DFT results

crystal & case & theory & remark & result \\
\hline
Ti-doped monoclinic Hf$_{0.25}$Zr$_{0.75}$O$_2$ (P21/c) with 3.12% of cation sites substituted & 0 GPa, Zr$_{24}$Hf$_7$TiO$_{64}$ quasirandom supercell, single configuration & DFT-LDA & - & mean static dielectric constant at fixed strain 19.6; minimum principal value of the static relative permittivity tensor at fixed strain 15.8; intermediate principal low-frequency dielectric constant at constant strain, ionic plus electronic 20.5; largest principal static ε$_r$ at constant strain 22.6 \\
clean Al(111) & Zr atom (bonded to 4 N, and to 2 Al of the surface) of intact adsorbed Zr(NMe2)4, θ = 0.91 nm⁻² & RPBE ΔSCF on r²SCAN+rVV10 geometries & its lab check passed, but had no case like this; its calibration, in a metal, may not carry over; less sure for a transition metal in a compound & E$_B$(Zr 3d5/2) (E$_F$ = 0, calibrated to one experimental line) 180.30 eV \\
m-hafnium(IV) oxide & La–S complex (La$_{\mathrm{Hf}}$–S$_{\mathrm{O}}$), charge state -1, at the O site coordinated by 3 Hf at 2.04–2.14 Å & r2SCAN meta-GGA & such values missed their lab check & initial-state O 1s BE shift vs. pristine bulk (one atom at 2.3 Å from the defect center, lower-valued of 2 distinct environments there) -0.47 eV; initial-state O 1s core-level binding energy shift relative to the pristine crystal, averaged over 2 atoms at 2.3 Å from the defect center (higher value of 2 inequivalent site types at that distance) -0.41 eV; O 1s binding energy shift relative to defect-free bulk in the initial-state approximation (single atom 2.8 Å from the defect centre) -0.51 eV; O 1s binding energy shift relative to defect-free bulk in the initial-state approximation (single atom 3.0 Å from the defect centre) -0.34 eV; initial-state O 1s BE shift vs. the perfect crystal (avg. of 3 atoms, 3.5 Å from defect center) -0.33 eV; O 1s binding energy shift relative to defect-free bulk in the initial-state approximation (single atom 3.6 Å from the defect centre) -0.45 eV \\
the gas-phase reaction MoCp2 + B(OH)(OSiH3)2 → MoH(OB(OSiH3)2)Cp2 & second reactant: a molecular model of boron's hydroxyl; surface modeled: silica & PBE0-D3(BJ)//ωB97X-D3(BJ) & not checked against measurements & 298 K reaction enthalpy -99.6 kJ/mol \\